Formula & Case & Method & Remark & Result \\
\hline
amorphous HfO2 with 6.7 OH per nm² & reaction HfCl4 → HfCl3* + Cl* at a full inhibitor layer of 1,2,4-triazole (bound by triazole + OH* → C2H2N3* + H2O; 4.2 per nm²), 1.19 nm² cell, gas at 10 Pa & transition-state theory on HSE06-D3(BJ)//r2SCAN+rVV10 & not checked against measurements; one patch of a glass that a learned potential made; with estimated vibrations & log10(k/s⁻¹) from the adsorbed state at 250 °C -10.2 \\
clean c-TaN(100), distorted & reaction MoO2Cl2 → MoO2Cl* + Cl* at a full inhibitor layer of bis(dimethylamino)dimethylsilane (bound by SiMe2(NMe2)2 → SiC4H12N* + C2H6N*; 1.3 per nm²), 1.54 nm² cell, gas at 10 Pa & transition-state theory on r2SCAN+rVV10 & not checked against measurements; from a constrained structure, not a true saddle; its electronic state is in doubt; the ideal slab's distortion is peculiar to this cell; with estimated vibrations & log10 of the reaction probability at 400 °C 0.0 \\
hydroxylated wurtzite ZnO(0001), with 5.6 bridging OH per nm² & reaction Ru(EtCp)2 → Ru(EtCp)* + EtCp* (Ru(EtCp)2 = bis(ethylcyclopentadienyl)ruthenium) at a full inhibitor layer of (dimethylamino)trimethylsilane (bound by SiMe3(NMe2) + H* → SiC3H9* + C2H7N; 2.8 per nm²), 1.44 nm² cell, gas at 10 Pa & transition-state theory on rev-vdW-DF2//r2SCAN+rVV10 & not checked against measurements; from a constrained structure, not a true saddle; other bonds change too; the final products' energy is unknown; the polar slab has an unscreened field; with estimated vibrations & log10(r$_{net}$ / s⁻¹) per site at 150 °C, competing reactions neglected -66.8; log10(r$_{net}$ / s⁻¹) per site at 250 °C, competing reactions neglected -54.2; log10(r$_{net}$ / s⁻¹) per site at 350 °C, competing reactions neglected -45.6 \\
clean (100) surface of TiN & reaction [C8H18O3P]* + Mo(CO)6 → [C8H18O3P]Mo(CO)5* + CO at a full inhibitor layer of octylphosphonic acid (bound by OctPO3H2 → PC8H18O3* + ½ H2; 5.0 per nm²), 1.78 nm² cell, gas at 10 Pa & transition-state theory on r2SCAN+rVV10 & not checked against measurements; from a constrained structure, not a true saddle; the final products' energy is unknown; with estimated vibrations & log10(r$_{net}$ / s⁻¹) per site at 150 °C, competing reactions neglected -41.0; log10(r$_{net}$ / s⁻¹) per site at 250 °C, competing reactions neglected -33.5; log10(r$_{net}$ / s⁻¹) per site at 350 °C, competing reactions neglected -28.4 \\
a-Al$_2$O$_3$ slab with 7.2 surface OH per nm² & reaction C11H19O2* + H2 → Hthd + H* at a full inhibitor layer of 2,2,6,6-tetramethyl-3,5-heptanedione (enol) (bound by Hthd + OH* → C11H19O2* + H2O; 1.8 per nm²), 1.11 nm² cell, gas at 10 Pa & transition-state theory on ωB97M-V//r2SCAN+rVV10 & r2SCAN+rVV10 missed its lab check on layers' densities and losses; a higher saddle may lie on the way; crowded by its periodic images; one patch of a glass that a learned potential made; the slab has a lower form & log10(r$_{net}$ / s⁻¹) per site at 150 °C, competing reactions neglected -23.9; log10(r$_{net}$ / s⁻¹) per site at 250 °C, competing reactions neglected -17.8; log10(r$_{net}$ / s⁻¹) per site at 350 °C, competing reactions neglected -14.0; log10(r$_{net}$ / s⁻¹) per site at 450 °C, competing reactions neglected -11.6 \\
clean (111) surface of copper & reaction [C3H2N2]H* + Ru(EtCp)2 → [C3H2N2]Ru(EtCp)* + EtCpH (Ru(EtCp)2 = bis(ethylcyclopentadienyl)ruthenium) at a full inhibitor layer of imidazole (bound by imidazole → C3H3N2* + ½ H2; 6.1 per nm²), less one molecule per cell,, 1.48 nm² cell, gas at 10 Pa & transition-state theory on rev-vdW-DF2//r2SCAN+rVV10 & not checked against measurements; a higher saddle may lie on the way; a spectator ligand has slipped on or left its metal; an unconfirmed saddle; the separated products may be too high; with estimated vibrations & log10(r$_{net}$ / s⁻¹) per site at 150 °C, competing reactions neglected -36.7; log10(r$_{net}$ / s⁻¹) per site at 250 °C, competing reactions neglected -29.8; log10(r$_{net}$ / s⁻¹) per site at 350 °C, competing reactions neglected -25.1 \\
clean (0001) surface of ruthenium & reaction Rh(acac)3 → Rh(acac)2* + acac* (Rh(acac)3 = tris(acetylacetonato)rhodium), 1.57 nm² cell, gas at 10 Pa & transition-state theory on rev-vdW-DF2//r2SCAN+rVV10 & this method missed its lab check on sticking probabilities; crowded by its periodic images; from a constrained structure, not a true saddle; the adsorbed molecule has a nearly broken bond; with estimated vibrations & log10(k/s⁻¹) from the adsorbed state at 250 °C 4.3 \\
NH$_2$-functionalized α-cristobalite SiO$_2$(101) (4.9 groups nm⁻²) & tricarbonyl(trimethylenemethane)ruthenium adsorbed, 1.63 nm² cell, gas at 10 Pa & transition-state theory on rev-vdW-DF2//r2SCAN+rVV10 & not checked against measurements; the slab has a lower form; the surface is metastable, as it has a lower form & log10 of the equilibrium fractional coverage by the intact molecule at 250 °C, ignoring reactions -9.3 \\
Cl-passivated Si(100)-2×1 with each dimer atom bonded to one Cl & reaction Cl* + Si3H8 → H* + SiH(SiH3)2Cl, 1.18 nm² cell & rev-vdW-DF2//r2SCAN+rVV10 & not checked against measurements & reaction energy before product desorption, relative to the separated reactants -0.37 eV; reaction energy from the separated reactants to the separated products 0.02 eV; E$_{des}$ of the gaseous product 0.39 eV \\
amorphous MoO3 with 4.1 OH per nm² (a model of molybdenum's native oxide) & reaction O-H* + Ru(tmm)(CO)3 → O-Ru(CO)3(tmm·H)* (Ru(tmm)(CO)3 = tricarbonyl(trimethylenemethane)ruthenium) at a full inhibitor layer of butylphosphonic acid (bound by BuPO3H2 + OH* → PC4H10O3* + H2O; 3.4 per nm²), less one molecule per cell,, 1.46 nm² cell & r2SCAN+rVV10 & not checked against measurements; a structure isn't fully relaxed; from a constrained structure, not a true saddle; one patch of a glass that a learned potential made; the reference layer relaxed to a lower form & activation energy E$_a$ referenced to the adsorbed state 1.47 eV \\
bare W(110) & reaction [C6H5N]H* + HfCl4 → [C6H5N]HfCl3* + HCl at a full inhibitor layer of aniline (bound by aniline → C6H6N* + ½ H2; 2.7 per nm²), less one molecule per cell,, 1.48 nm² cell, gas at 10 Pa & transition-state theory on r2SCAN+rVV10 & not checked against measurements; from a constrained structure, not a true saddle; with estimated vibrations & Arrhenius activation energy of the reaction from the adsorbed state at 250 °C 1.21 eV; log10 of the prefactor of the reaction from the adsorbed state in s⁻¹ at 250 °C 13.1; log10(k/s⁻¹) from the adsorbed state at 250 °C 1.4; log10 of the reaction probability at 250 °C 0.0 \\
bare Mo(110) & H2 adsorbed on a full inhibitor layer of benzenethiol (bound by PhSH → C6H5S* + ½ H2; 2.0 per nm²), 1.54 nm² cell & optB88-vdW//r2SCAN+rVV10 & r2SCAN+rVV10 missed its lab check on layers' densities and losses; includes a rearrangement of the surface & adsorption energy of the intact molecule, negative when bound -0.18 eV \\
wurtzite CoO(0001) with 5.7 bridging OH per nm² (a model of cobalt's native oxide), carrying the product of MoO2Cl2 → MoO2Cl* + Cl* & reaction MoO2Cl* + H2 → MoHO2* + HCl, 1.40 nm² cell, gas at 10 Pa & transition-state theory on r2SCAN+rVV10 & not checked against measurements & log10(r$_{net}$ / s⁻¹) per site at 150 °C, competing reactions neglected -12.0; log10(r$_{net}$ / s⁻¹) per site at 250 °C, competing reactions neglected -9.3; log10(r$_{net}$ / s⁻¹) per site at 350 °C, competing reactions neglected -7.4; log10(r$_{net}$ / s⁻¹) per site at 450 °C, competing reactions neglected -6.1 \\
clean (111) surface of platinum & H2 adsorbed on a full inhibitor layer of acetic acid (bound by AcOH → C2H3O2* + ½ H2; 7.2 per nm²), 1.67 nm² cell, gas at 10 Pa & transition-state theory on optB88-vdW//r2SCAN+rVV10 & r2SCAN+rVV10 missed its lab check on layers' densities and losses; a bond of the adsorbed molecule is much longer than in the gas & log10 of the equilibrium fractional coverage by the intact molecule at 250 °C, ignoring reactions -12.4 \\
a-TiO$_2$ slab with 4.1 surface OH per nm² & reaction Mo(C6H6)2 → Mo(C6H6)* + C6H6, 1.46 nm² cell, gas at 10 Pa & transition-state theory on HSE06-D3(BJ)//r2SCAN+rVV10 & r2SCAN+rVV10 missed its lab check on sticking probabilities; a lower path may exist; a spin crossing wasn't calculated; a structure isn't fully relaxed; an electron probably moves on adsorption; its electronic state is in doubt; one patch of a glass that a learned potential made; the adsorbed molecule is an ion; the saddle covers only part of the step; the saddle may be that of another motion & log10(r$_{net}$ / s⁻¹) per site at 150 °C, competing reactions neglected 2.6; log10(r$_{net}$ / s⁻¹) per site at 250 °C, competing reactions neglected 3.2; log10(r$_{net}$ / s⁻¹) per site at 350 °C, competing reactions neglected 2.8; log10(r$_{net}$ / s⁻¹) per site at 450 °C, competing reactions neglected 2.5 \\